First-principles data

Crystal & Space group & Theory & Remark & Maximum on-site magnetic moment [μB] & Volume magnetization μ0M [T] & Absolute DOS spin polarization at EF [%] & Lowest energy among non-FM spin configurations, referenced to FM [meV per magnetic atom] \\
\hline
trigonal TaVSbTe6 & #143 & r2SCAN+rVV10 & the magnetic order is undecided & 1.64 & 0.03 & 10 & -3 \\